Calculated properties

compound	space group	system	functional	μn in the cell [cm² V⁻¹ s⁻¹]	hole drift mobility in the PV cell [cm² V⁻¹ s⁻¹]
LiCuAl2Te4	I-4, tetragonal	light: 450, lifetime: 1, gap: HSE06, bands: semilocal	AMSET (on r2SCAN's bands)	253.6	92.6